DFT results

## La4Pt (I4/m), neutral lanthanum vacancy, 25-atom cell, Pt-rich growth conditions
PBEsol results
E_form: 0.54 eV

## Ba2AuSn3 (Fmmm), Pt substituting for Au, 1 in 4
PBEsol results
average DOS within approximately ±0.4 eV of the Fermi level: 0.448 states/eV per atom

## Ga5N3P2 (R3m), neutral gallium vacancy (site 2 of 5), 30 atoms per supercell
HSE06 results
average DOS within approximately ±0.4 eV of the Fermi level: 0.235 states/eV per atom

## HN2P (100) surface (P2_12_12_1), 9.3 Å slab
HSE06 results
ionization energy: 6.62 eV